- surface step SiH$_{3}$CH$_{3}$* → CH$_{3}$* + SiH$_{3}$* on Si-terminated tetragonal MoSi$_{2}$(112) with a preadsorbed Mo coverage of 19.4 nm⁻², periodic surface cell of 1.24 square nanometres: r2SCAN+rVV10//rev-vdW-DF2 (remark: the same calculation in rev-vdW-DF2 missed its lab check on clean surfaces' barriers) E$_{a}$,app (from the gas-phase reactant) -2.05 eV
- Co at the Σ3 (112)[1-10] symmetric tilt grain boundary in fcc Ir, substituting for Ir, 5.52 solute atoms per nm²: r2SCAN + Landauer transport (remark: this method missed its lab check on pure metals' clean boundaries; the functionals differ widely on the added resistance; what a magnetic solute adds depends strongly on the functional; may not be converged) RA_↑ 1.60 fΩ m², spin-down channel area-specific resistance 1.48 fΩ m²
- a layer of atomic O on the Rh(111) surface, 14.2 O atoms/nm²: RPBE on rescaled rev-vdW-DF2 geometries (remark: the same calculation in rev-vdW-DF2 missed its lab check on pure metals) layer adsorption energy per O atom, referenced to H$_{2}$O(g) minus H$_{2}$(g), exothermic negative 1.27 eV
- amorphous In-Zn mixed oxide with a molar In-to-Zn ratio of 1:2, In atom (bonded to 5 O and 1 H; to 6 O without the defect; 2.33 Å from the defect) at an O vacancy with one H 2.9 Å away (charge -1; as H on metal; the missing O was bonded to 1 In and 3 Zn; the metals nearest to the vacant site are Zn at 1.5 Å, Zn at 1.6 Å, Zn at 1.9 Å, In at 2.7 Å and In at 2.9 Å): LAK on r2SCAN geometries (remark: such values missed their lab check, which had only other elements; a learned potential made the glass; metals trap two of the electrons, and in HSE06 such forms are almost never as stable as charge +1) indium-115 quadrupolar coupling C_Q 296 MHz
- pristine p(2×2)-reconstructed Si(100) with buckled dimers, C atom (bonded to H, N and 2 C; one of 2 alike) of intact adsorbed SiH3(NiPr2), surface coverage 0.85 nm⁻²: HSE06 ΔSCF on r2SCAN+rVV10 geometries (remark: not checked against measurements; at best metastable, as a reacted form is lower) core-level C 1s binding-energy shift (relative to C bonded to H, N and 2 C in gaseous SiH3(NiPr2)) -0.22 eV
- a-In–Ga–Zn–O with cation ratio In:Ga:Zn = 5:1:6, O atom (bonded to 4 Zn; 3.42 Å from the defect) at interstitial H (charge -1; as a hydroxyl; nearest metals Zn at 2.6 Å, In at 2.7 Å, Ga at 2.8 Å, Zn at 2.8 Å and In at 2.8 Å): DFT-r2SCAN (remark: such values missed their lab check; a learned potential made the glass; it may ionize in a larger cell; metals trap two of the electrons, and in HSE06 such forms are almost never as stable as charge +1) NQCC C_Q for ¹⁷O -1.96 MHz, EFG asymmetry parameter η 0.22
- centrosymmetric orthorhombic (Pbcn) HfO$_{2}$ with Sc dopants on 6.25% of the metal sites and dopant-compensating vacancies on 1.56% of the O sites, in-plane lattice fixed to the polar phase's (001) plane at -1% biaxial strain, most stable orientation of this phase, one Hf$_{30}$Sc$_{2}$O$_{63}$ special quasirandom structure: HSE06 on r2SCAN+rVV10 geometries (remark: not checked against measurements) energy above the polar Pca2_1 film 6.0 meV per formula unit
- β-Si$_{3}$N$_{4}$, $\mathrm{V_{N}}$–$\mathrm{C_{Si}}$ center, on N bonded to 3 Si at 1.73 Å on average, magnetization 0 μB per cell at charge +1 and 1 μB per cell at charge 0: DFT-HSE06 (remark: such values missed their lab check) emission bandwidth at 0 K for electron capture by a center of charge +1 0.55 eV, PL FWHM (0 K, hole capture, initial charge 0) 0.78 eV
- AlH(iPr-amd) adsorbed on Al/Cu-terminated θ-CuAl2(101), iPr-amd: N,N'-diisopropylacetamidinate: rev-vdW-DF2 shortest adsorbate-to-substrate Al–Cu bond distance 2.44 Å, shortest bond from adsorbate Al to surface Al 2.87 Å, shortest adsorbate-to-substrate H–Al bond distance 1.78 Å, Al–C bond length in the adsorbate 2.36 Å, r$_{max}$(C–C), adsorbate-internal bonds 1.53 Å, longest aluminum-nitrogen bond length in the adsorbate 1.94 Å
- α-Al2O3 in R-3c, C on Al's site next to a vacancy of Al, in its lowest form at each charge: DFT-HSE06 (remark: not checked against measurements) ΔE$_{f}$ (q = -2, E$_{F}$ = E$_{VBM}$) at a hydrostatic volume change ΔV/V$_{0}$ = -1.5% 135 meV, ΔE$_{f}$ (q = -2, E$_{F}$ = E$_{VBM}$) at a hydrostatic volume change ΔV/V$_{0}$ = +1.5% -162 meV, formation enthalpy change of the defect in charge state -2 with -2% equibiaxial strain in the (001) plane, Fermi energy at the valence-band edge -207 meV, formation enthalpy change of the defect in charge state -2 with +2% equibiaxial strain in the (001) plane, Fermi energy at the valence-band edge -418 meV, ΔE$_{form}$ (-1% strain, uniaxial stress ∥ [100], q = -2, E$_{F}$ at VBM, most stable orientation) -29 meV, ΔE$_{form}$ (+1% strain, uniaxial stress ∥ [100], q = -2, E$_{F}$ at VBM, most stable orientation) -66 meV
- amorphous In-Ga oxide (In:Ga = 1:5), Ga atom (bonded to 5 O; 3.41 Å from the defect) at interstitial H (charge -1; as a hydroxyl; nearest metals In at 2.5 Å, Ga at 2.6 Å, Ga at 2.6 Å, In at 3.0 Å and Ga at 3.2 Å): DFT-r2SCAN (remark: such values missed their lab check; a learned potential made the glass; metals trap two of the electrons, and in HSE06 such forms are almost never as stable as charge +1; the sign means little, as η is near 1) C_Q (e²qQ/h) of ⁷¹Ga 15.9 MHz, EFG asymmetry parameter η 0.91
- amorphous In-Zn mixed oxide with a molar In-to-Zn ratio of 2:1, O atom (bonded to 4 In; 3.16 Å from the defect) at an O vacancy with one H 3.7 Å away (charge -1; as H on metal; the missing O was bonded to 1 In and 2 Zn; the metals nearest to the vacant site are Zn at 1.7 Å, In at 1.8 Å, Zn at 1.8 Å, Zn at 3.0 Å and In at 3.4 Å): DFT-r2SCAN (remark: not checked against measurements; a learned potential made the glass; it may ionize in a larger cell; metals trap two of the electrons, and in HSE06 such forms are almost never as stable as charge +1; without the cell's charged background, about 0.2 eV higher per unit of positive charge; with the core hole its sign may differ) initial-state O 1s core-level binding energy shift relative to the O average in the defect-free film 0.11 eV, initial-state oxygen 1s core-electron binding energy minus that of the same atom without the defect -0.12 eV
- interstitial oxygen close to the interface of o-Hf$_{0.5}$Zr$_{0.5}$O$_{2}$(100) with amorphous SiO$_{2}$, depth 0.5 Å in amorphous SiO$_{2}$ measured from interface 2, bonds to 1 O and 1 Zr in the 0 charge state and to 1 Hf, 1 Si and 1 Zr in the -2 state: HISS (remark: one site in one model; the defect moves or rebonds away from this site; the same calculation in HSE06 missed its lab check) effective correlation energy U for defect charge q = -1 0.08 eV
- hexacoordinate site on the (100) face of ScF$_{3}$, reaction Sc* + 3 F* + PMe3(g) → Sc vacancy + ScF3(PMe3)(g) at a top Sc atom (originally bonded to 6 F), in-plane supercell area: 1.62 nm2: rev-vdW-DF2//r2SCAN+rVV10 (remark: not checked against measurements; includes a rearrangement of the surface; the vacancy's form may be peculiar to r2SCAN+rVV10) overall reaction energy, normalized per atom removed 3.06 eV
- Mo((CH3)3CN)2Cl2 adsorbed on Mo(110) precovered with 9.1 NH per nm², periodic surface cell of 1.75 square nanometres: optB88-vdW//rev-vdW-DF2 (remark: the same calculation in rev-vdW-DF2 missed its lab check on clean surfaces; the layer rearranges into a higher form than its reference, and a lower one may exist; an adsorbed state may be short-lived; it may split as it lands; the layer has a lower arrangement that the search missed) shift in adsorption energy vs. the clean surface (positive if weaker) 2.10 eV
- cubic C in #227, $\mathrm{O_{C}}$–$\mathrm{Ge_{C}}$ center, charge -1, spin 1/2, about C1 symmetry, nucleus: C with 4 C at 1.52 to 1.55 Å, 2.29 Å from the atom with the most spin: r2SCAN on HSE06 geometries integrated spin magnetization in the atom's Voronoi volume 0.046 electrons
- gas-phase formation of MoO(C$_{2}$H$_{5}$)F$_{3}$ and Al(C$_{2}$H$_{5}$)$_{2}$F from MoOF$_{4}$ and Al(C$_{2}$H$_{5}$)$_{3}$ via ligand exchange: transition-state theory with Eckart tunneling on PBE0-D3(BJ)//ωB97X-D3(BJ) (remark: not checked against measurements; overstated, as the saddle lies below the reactants) log10(k$_{∞}$/cm³ molecule⁻¹ s⁻¹) at 100 °C -9.6, log10(k$_{∞}$/cm³ molecule⁻¹ s⁻¹) at 200 °C -9.8, log10(k$_{∞}$/cm³ molecule⁻¹ s⁻¹) at 300 °C -10.5, log10(k$_{∞}$/cm³ molecule⁻¹ s⁻¹) at 400 °C -11.1
- am-In$_{2}$O$_{3}$, O atom (bonded to 4 In; 3.84 Å from the defect) at interstitial H (charge -1; as H on metal; nearest metals In at 1.8 Å, In at 2.0 Å, In at 2.9 Å, In at 3.1 Å and In at 3.1 Å): LAK on r2SCAN geometries (remark: such values missed their lab check; a learned potential made the glass; usually not the lowest form at this charge; includes a lasting rearrangement of the glass) NQCC C_Q for ¹⁷O 1.14 MHz
- a free-standing (100) film of 8 cation layers cut from rock salt (Fm-3m) AlN, 2×2 cell, with 2 HF taken up on each face per 32 Å² cell: r2SCAN+rVV10 (remark: not checked against measurements; it may have no barrier to the lower form; only metastable) average bond length in cation layer 1 from the surface (averaged over both surfaces) 1.943 Å, average bond length in cation layer 2 from the surface (averaged over both surfaces) 2.015 Å, average bond length in cation layer 3 from the surface (averaged over both surfaces) 2.016 Å, average bond length in cation layer 4 from the surface (averaged over both surfaces) 2.015 Å
- Cu(P(CH3)3)(acac) adsorbed on Al/Cu-terminated η2-CuAl(001) (axes b < c < a), acac: acetylacetonate: r2SCAN+rVV10//rev-vdW-DF2 (remark: the same calculation in rev-vdW-DF2 missed its lab check on binding energies) harmonic free energy of adsorption at 10 Pa and 200 °C -2.15 eV, harmonic free energy of adsorption at 10 Pa and 300 °C -1.85 eV, harmonic free energy of adsorption at 10 Pa and 400 °C -1.55 eV
- amorphous In-Zn mixed oxide with a molar In-to-Zn ratio of 1:1, O atom (bonded to 1 In and 2 Zn; 2.98 Å from the defect) at an O vacancy (charge +2; the missing O was bonded to 2 In and 2 Zn; nearest metals In at 2.4 Å, In at 2.7 Å, Zn at 2.7 Å, Zn at 2.7 Å and Zn at 2.7 Å): LAK on r2SCAN geometries (remark: such values missed their lab check; a learned potential made the glass) NQCC C_Q for ¹⁷O -3.70 MHz
- amorphous Ga-Zn mixed oxide with a molar Ga-to-Zn ratio of 1:1, O atom (bonded to 1 Ga and 2 Zn; 3.36 Å from the defect) at an O vacancy holding one H (charge +1; as H on metal; the missing O was bonded to 2 Ga and 1 Zn; nearest metals Ga at 1.8 Å, Zn at 2.1 Å, Ga at 2.8 Å, Zn at 2.9 Å and Ga at 3.2 Å): DFT-r2SCAN (remark: such values missed their lab check; a learned potential made the glass) NQCC C_Q for ¹⁷O 5.39 MHz, EFG asymmetry parameter η 0.68
- Hf(cyclo[CCHCHCHCH])Cl adsorbed on Hf/N-terminated HfN(100): rev-vdW-DF2 net Bader charge of the adsorbate -0.58 e, work function change upon adsorption at one adsorbate per 1.03 nm² 0.66 eV, largest harmonic frequency of the adsorbed species 3127 cm-1
- beta-Ga2O3 in C2/m, Zn on Ga's site next to interstitial H, on the Ga site with 4 O neighbours at a mean 1.84 Å, net spin 1 μB at charge +1 and 0 μB at charge 0: DFT-HSE06 (+/0) charge transition level above the VBM 0.67 eV, (+/0) charge transition level below the CBM 3.54 eV
- one O atom on free-standing monolayer h-BN, 21.8° tilt grain boundary (pentagons and heptagons, B–B bonds), the two faces of the relaxed defect are inequivalent, one labelled upper: r2SCAN+rVV10 (remark: r2SCAN+rVV10 missed the one such barrier measured; bonds of the sheet break open; only between two bound sites, not for getting free; leaving the opening costs more) activation energy for crossing the sheet downward from its landing site 2.24 eV, translocation barrier from the lower-side landing site 1.30 eV
- V_N–2H complex near the Al$_{2}$O$_{3}$/GaN(0001) interface, distance from interface 2 6.2 Å, within GaN, (000-1) N-face in contact with Al$_{2}$O$_{3}$: DFT-HSE06 (remark: one site in one model; the passivant doesn't stay bonded at the defect) M$_{tot}$ (spin) for charge state +3 0.00 μ_B
- a single Ir adatom at a close-packed step of Ag(100): transition-state theory on r2SCAN+rVV10 (remark: this method missed its lab check on barriers; the adatom is metastable, as it's lower once it enters or rearranges the surface) downhill hop rate across the step edge, per path, 25 °C 3.7e-11 s⁻¹, downhill hop rate across the step edge, per path, 100 °C 1.6e-06 s⁻¹, downhill hop rate across the step edge, per path, 250 °C 0.31 s⁻¹, downhill hop rate across the step edge, per path, 400 °C 260 s⁻¹
- amorphous Sc2O3, reaction Sc-O + HF → Sc-F + H-O of one molecule with one Sc-O bond, at one 2.11 Å bond picked for a low product, with the attacked Sc bonded to 6 O, and the leaving O to 4 Sc at angles of 101°, 104° and 113° to the bond: rev-vdW-DF2 on r2SCAN+rVV10 geometries (remark: the same calculation in r2SCAN+rVV10 missed its lab check on reaction energies; a learned potential made the glass; other bonds change too; the search is unsure in glasses with a metal; the molecule falls apart with no barrier; the attacked bond doesn't fully break) overall reaction energy from the free gas molecule and guest-free glass to the product (negative if downhill) -1.67 eV
- Re in P63/mmc, free-standing 1.91 nm thick (10-10) film, 16 atomic layers, both faces Re-terminated and cut 0.80 Å above the next layer, 300 K, current along [0001]: RPBE on rescaled r2SCAN geometries (remark: not checked against measurements) ballistic Landauer conductance per unit width at μ − E$_{F}$ = -0.2 eV 28.1 G₀/nm, ballistic Landauer conductance per unit width at μ − E$_{F}$ = -0.1 eV 28.3 G₀/nm, ballistic Landauer conductance per unit width at μ − E$_{F}$ = +0.1 eV 26.0 G₀/nm, ballistic Landauer conductance per unit width at μ − E$_{F}$ = +0.2 eV 25.6 G₀/nm
- elementary step Ni(PF$_{3}$)$_{4}$* → Ni(PF$_{3}$)$_{3}$* + PF$_{3}$* on NiSi(111) (Ni/Si termination) precovered with 3.9 I per nm², periodic surface cell of 1.54 square nanometres: RPBE//rev-vdW-DF2 (remark: the reactant is unbound in this method, so this means little) reaction barrier measured from the adsorbed reactant 1.15 eV
- Cu substituting for In near the a-HfO$_{2}$/a-In$_{3}$GaZn$_{2}$O$_{8}$ interface, 0.6 Å into the amorphous In3GaZn2O8 from interface 2, at a site bonded to 6 O, Fermi level at the VBM of amorphous In3GaZn2O8, against fcc Cu and tetragonal In: DFT-HSE06 (remark: one site in one model; includes a wider rearrangement of the stack; a broken-symmetry spin state; a hybrid's energy for a metal is a doubtful reference; not checked against measurements) ΔE$_{f}$, charge state +2 1.61 eV
- amorphous Ga-Zn mixed oxide with a molar Ga-to-Zn ratio of 5:1, O atom (neighbours Ga at 1.84 Å (which has 4 O), Ga at 1.91 Å (5 O), Ga at 2.03 Å (5 O)), no defects, quench #4, broadening = 1 eV, energy calibrated to expt. ZnO peak: r2SCAN with a full core hole (remark: not checked against measurements; a learned potential made the glass) O K-edge XANES peak height (absolute cross section, peak 1 of 2) 1.46 Mb, O K-edge XAS peak cross-section (peak 2 of 2) 0.60 Mb